Simulation summary

MoOBr3* on Si-terminated Mo3Si(110) by r2SCAN+rVV10//rev-vdW-DF2 (remark: the same calculation in rev-vdW-DF2 missed its lab check on binding energies; some starts fell apart, so it may be short-lived) → ΔG of adsorption at 200 °C and a pressure of 10 Pa, harmonic adsorbate model -2.05 eV, ΔG of adsorption at 300 °C and a pressure of 10 Pa, harmonic adsorbate model -1.74 eV, ΔG of adsorption at 400 °C and a pressure of 10 Pa, harmonic adsorbate model -1.42 eV
gas-phase dissociative electron attachment e⁻ + Rh(C5Me5)(CO)2 → Rh(C5Me5)(CO)⁻ + CO by PBE0-D3(BJ)//ωB97X-D3(BJ) (remark: not checked against measurements) → Eth (thermochemical, 0 K) 1.18 eV